Computed values

Compound  Symmetry  System  Theory  Remark  Result
near-interface N dangling bond back-bonded to two Al and one Ga for Si3N4 on polar Al0.25Ga0.75N faces  -  0.8 Å into the Al0.25Ga0.75N from interface 2, the N face, (000-1), of Al0.25Ga0.75N against Si3N4, total charge 0, reaction: N• + H2 → N-H + H  HISS  one path at one site in one model; the released atom ends up bonded, not free; not checked against measurements  transition-state energy, E_TS, with the bare neutral dangling bond and H2 in the gas phase as the energy zero 0.43 eV; asymptotic reaction energy (separated reactants to separated products) -0.34 eV
amorphous InGaZnO4  -  In atom (bonded to 6 O at 2.05 to 2.50 Å), defect-free, melt-quenched sample 4  r2SCAN with semicore states  such values missed their lab check, which had only other elements; a learned potential made the glass  ¹¹⁵In nuclear quadrupole coupling constant (C_Q) -130 MHz
gas-phase dissociation GaMe2(CF3) → GaMe2 + CF3  -  -  CCSD(T)//ωB97X-D3(BJ)  not checked against measurements  bond cleavage energy at 0 K 3.36 eV
amorphous In-Ga-Zn oxide (In:Ga:Zn = 2:1:1)  -  In atom (bonded to 5 O at 2.05 to 2.26 Å) (the higher in coupling of 2 such), defect-free, quenched sample 3  r2SCAN with semicore states  such values missed their lab check, which had only other elements; a learned potential made the glass  ¹¹⁵In nuclear quadrupole coupling constant (C_Q) 202 MHz
bare copper(111)  -  tricarbonyl(2,3-dimethylbutadiene)ruthenium adsorbed on a full inhibitor layer of ethanol (bound by EtOH → C2H5O* + ½ H2; 4.7 per nm²), 1.48 nm² supercell  rev-vdW-DF2//r2SCAN+rVV10  not checked against measurements  non-dissociative adsorption energy (negative if bound) -0.39 eV
reaction NiCp(NO)* + H* → Ni(NO)* + CpH* on Al/Ni-terminated NiAl(110)  -  -  RPBE//rev-vdW-DF2  this method puts whole depositions too far uphill  reaction energy with each species adsorbed separately 1.11 eV
Hf(OMe)4 adsorbed on bare Mo(110)  -  coverage 0.89 per nm², intact  vdW-DF2  -  shortest Hf-Mo bond length between adsorbate and surface 2.87 angstrom
clean NiSi(010) (Pnma setting, b the shortest axis)  -  surface Si atom (bonded to 4 Ni and Si, and to S of the adsorbate; level with the adsorbate-free surface's top heavy atom) beside intact adsorbed COS, surface concentration Γ = 0.89 nm⁻²  r2SCAN ΔSCF on r2SCAN+rVV10 geometries  its lab check passed, but had no case like this; the thin slab distorts; the surface is metastable, as it has a lower form  Fermi-referenced Si 2p3/2 XPS binding energy calibrated to a single measured peak 99.53 eV; Si 2p3/2 BE shift from the substrate signal -0.04 eV; initial-state contribution to the Si 2p3/2 core-level shift relative to the substrate peak 0.13 eV; Si 2p3/2 core-level shift from the substrate line (final-state part only) -0.17 eV
SiOCH model surface of methylated a-SiO2 (2.8 Si-CH3/nm², 1.4 OH/nm²)  -  tricarbonyl(trimethylenemethane)ruthenium adsorbed on a full inhibitor layer of HCOOH (bound by HCOOH + OH* → CHO2* + H2O; 1.4 per nm²), less one molecule per cell,, 1.45 nm² supercell  HSE06-D3(BJ)//r2SCAN+rVV10  not checked against measurements; one patch of a glass that a learned potential made; the slab may have a lower form  non-dissociative adsorption energy (negative if bound) -0.59 eV
an isolated pair of neutral Fe and Hf atoms  -  lowest electronic state found, head-on collision, by centre-of-mass energy  scalar-relativistic r2SCAN  not checked against measurements  distance of closest approach r_0 at E = 300 eV 0.833 angstrom; distance of closest approach r_0 at E = 1000 eV 0.632 angstrom; distance of closest approach r_0 at E = 3000 eV 0.4584 angstrom
cubic OsAl intermetallic  Pm-3m, No. 221  Os antisite on the Al site (Os_Al)  r2SCAN + dilute-defect thermodynamics  not checked against measurements; it's magnetic in only some functionals  E_f,eff (low T, stoichiometric composition) 0.96 eV
m-O2Zr  -  In substitutional on Zr (In_Zr), charge -1, atom: O with 3 Zr at 2.12 to 2.22 Å and 1 In at 2.40 Å, 2.4 Å from the defect  HSE06 ΔSCF on r2SCAN geometries  such values missed their lab check  ΔE_B(O 1s) relative to the same site in the perfect lattice -0.53 eV; O 1s core-level shift with respect to the site-averaged pristine bulk value -0.28 eV